Within LDA, an Au substitutional on Pt in HfPtNi4 in F-43m, #216 (1 in 4) is found to have an electronic density of states near the Fermi level (within about 0.4 eV) of 1.105 states/eV per atom. Within TM, a neutral Pd vacancy (14-fold site) in MgYPd5P2 in P4/mmm, #123 (36-atom cell) is found to have an electronic density of states near the Fermi level (within about 0.4 eV) of 0.299 states/eV per atom. Within r2SCAN, a neutral La vacancy (site 2 of 2) in La6NSe3S2 in C2/m, #12 (36-atom cell, from the pure elements) is found to have a formation energy E_f of 2.48 eV. A Sn substitutional on In in LiCd2InTe4 in I-42m, #121 (1 in 4) was studied in PBEsol (remark: doubtful: the moment doesn't fit the electron count, so bands are partly filled on this k-mesh), where its total spin magnetic moment of the cell equals 0.501 Bohr magnetons and its largest atomic spin magnetic moment equals 0.082 Bohr magnetons. A Hf substitutional on Sc (6-fold site) in Sc2CoSiGe in C2/m, #12 (1 in 12) was studied in rev-vdW-DF2, where its electronic density of states near the Fermi level (within about 0.4 eV) equals 0.659 states/eV per atom. Within r²SCAN+rVV10, Ca3SnGe5P6 in Cm, #8 is found to have a reflectance R at λ = 589 nm of 44.15 %, an optical constant n at 589 nm of 4.471, an extinction coefficient at 589 nm of 1.445, an optical constant n at 193 nm of 0.654 and an extinction coefficient at 193 nm of 2.346. A vanadium substitutional on Nb in Zr3Ti2NbN6 in P3m1, #156 (1 in 4) was studied in PBEsol, where its electronic density of states near the Fermi level (within about 0.4 eV) equals 0.388 states/eV per atom, its spin polarization around the Fermi energy equals 1.68 %, its total spin magnetic moment of the cell equals 0.635 Bohr magnetons and its largest atomic spin magnetic moment equals 0.663 Bohr magnetons. Within PET-MAD-S 1.6 (machine-learned potential), the (110) surface of Rb2PtH6 in Fm-3m (6.0 Å film) is found to have a surface energy of 0.21 J/m². Within r2SCAN, a (11-20)-oriented surface of Ag6Cu in R-3, #148 (3.7 Å film) is found to have a calculated electronic band gap of 0.00 eV. CaScNi2Al4 in Amm2, #38 was studied in PBEsol, where its lowest zone-center optical phonon frequency (negative if imaginary) equals 144.8 cm^-1. Within r²SCAN+D3(BJ), WSeS in Cm is found to have a calculated density of 8.433 g/cm^3, a mean distance to the closest neighbouring atom of 2.444 Å, a unit cell dimension a of 5.600 Å, a lattice parameter b of 9.694 Å, a lattice constant c of 6.658 Å and an angle between the a and c axes of the conventional cell of 105.5 degrees. Within HSE06+D3(BJ), 1T-TiSe2 in P-3m1, #164 (remark: doubtful: the average over energy may be far from the value at the Fermi level itself, and can even change the other way) is found to have an electronic density of states near the Fermi level (within about 0.4 eV) of 0.144 states/eV per atom. Within LDA, Au substituting for Ti in corundum-type Ti2O3 in R-3c (25% Au) is found to have an electronic density of states near the Fermi level (within about 0.4 eV) of 0.676 states/eV per atom. Within r2SCAN, LaAuAl5Ga in P4mm, #99 is found to have an electronic density of states near the Fermi level (within about 0.4 eV) of 0.253 states/eV per atom and a mixing energy relative to LaAuGa6 and LaAuAl6 in the P4/mmm structure of -57.54 meV per atom. Within HSE06, a neutral Ga vacancy in Mg3GaAlN4 in Cc, #9 (36-atom cell, from the pure elements) (remark: doubtful: it includes the strain energy of another functional's geometry) is found to have a formation energy E_f of 6.35 eV. Within r2SCAN, a neutral Rb interstitial in Rb2CN2 in C2/m (35-atom cell) is found to have a total spin magnetic moment of the cell of 1 Bohr magnetons and a largest atomic spin magnetic moment of 0.045 Bohr magnetons. Within PBEsol, the (100) surface of PtSiS in Pca21 (8.6 Å film) is found to have a mean distance to the closest neighbouring atom of 2.213 Å, a film thickness measured between the outermost atomic centers of 7.159 Å and a minimum distance between any two atoms of 2.147 Å. Within HSE06, Pd3In in Pmmn is found to have a calculated electronic band gap of 0.00 eV. Au2SnBi in Pmmn, #59 was studied in vdW-DF3-opt1, where its electronic density of states near the Fermi level (within about 0.2 eV) equals 0.415 states/eV per atom. A Pt substitutional on Rh (site 1 of 3) in La2Rh5B4 in Fmmm, #69 (1 in 15) was studied in r2SCAN, where its unit cell dimension a equals 5.528 Å, its lattice parameter b equals 10.09 Å, its lattice constant c equals 11.30 Å, its average bond length at the dopant site (4 nearest neighbors) equals 2.218 Å and its per-atom volume change ΔV/V0 equals 0.458 %. LaAgAl4Ge2 in R-3m, #166 was studied in r2SCAN (remark: doubtful: it includes the strain energy of another functional's geometry), where its enthalpy of formation equals -0.36 eV/atom. La2Ni3MnSi4 in P-4m2, #115 was studied in N12, where its net spin moment equals 0.24 Bohr magnetons per atom. Within AM05, a (11-20)-oriented surface of MgHgI2 in R-3m, #166 (6.1 Å film) is found to have a CBM depth below vacuum of 2.33 eV. CaPtZn3 in Cmcm, #63 was studied in PET-OMAD-S (machine-learned potential), where its lowest zone-center optical phonon frequency (negative if imaginary) equals 46.36 cm^-1. A (11-20)-oriented surface of KYO2 in P63/mmc, #194 (6.9 Å film) was studied in LDA, where its ionisation energy equals 3.48 eV. Within LDA, a Hg substitutional on Al in rhombohedral perovskite LaAlO3 (1 in 14) is found to have a calculated largest gap near EF of 3.277 eV and a calculated HOMO-LUMO energy gap ΔEHL of 0.000 eV. Experimentally, undoped LaAlO3 (perovskite, R-3c) has a band gap of 5.6 eV. A (101)-oriented surface of Ca4InSb in P4/mmm, #123 (8.6 Å film) was studied in MS-PBEl (remark: doubtful: it includes the strain energy of another functional's geometry), where its surface energy equals 0.41 J/m². Within r2SCAN, a Hf substitutional on Sb in enargite-type Cu3SbS4 (1 in 4) is found to have an electronic density of states near the Fermi level (within about 0.4 eV) of 0.347 states/eV per atom. Ga2AlN2P in Imm2, #44 was studied in r2SCAN, where its calculated largest gap near EF equals 0.551 eV and its calculated HOMO-LUMO energy gap ΔEHL equals 0.551 eV. A neutral Zr vacancy (14-fold site) in Zr6MnIn2 in P-62m, #189 (27-atom cell, from the pure elements) was studied in r²SCAN+rVV10, where its formation energy E_f equals 3.12 eV. Within PET-OMat-S (machine-learned potential), a neutral Nb vacancy in Ti4NbC3N2 in R-3m, #166 (40-atom cell, from the pure elements) is found to have a formation energy E_f of 5.24 eV. Within PBEsol, a neutral F vacancy (site 1 of 3) in K3Ni2F7 in I4/mmm (24-atom cell) (remark: not the ground state) is found to have a total spin magnetic moment of the cell of 7 Bohr magnetons and a largest atomic spin magnetic moment of 1.619 Bohr magnetons.